[PBEsol+DMFT] Fe2Pd3Pt2Ni (space group Amm2, orthorhombic), -4.5% [010] uniaxial strain: largest long-lived d-shell local moment in the paramagnetic state = 2.676 μ_B, maximum equal-time d-shell moment = 2.862 μ_B
[r²SCAN] ordered Sn0.5Si0.5As (space group I-42d, tetragonal): mean atomic volume = 24.3 A^3/atom
[PBEsol] ThZrTiO6 (space group Cm, monoclinic), -0.8% [100] uniaxial strain: mean atomic volume = 13.6 A^3/atom
[AM05] ordered NaZnGe0.5Sn0.5 (space group P-6m2, hexagonal): mean density of states in a window of roughly ±0.2 eV centred on EF = 0.327 states/eV per atom